DFT results

* monoclinic zirconium(IV) oxide, Ni_Zr defect, charge -1, spin 1/2, about C1 symmetry, nucleus: Zr with 7 O at 2.05 to 2.30 Å, 3.8 Å from the atom with the most spin: HSE06 (remark: not checked against measurements) quadrupole interaction constant eQV_zz/h for zirconium-91 -27.9 MHz, η_EFG 0.44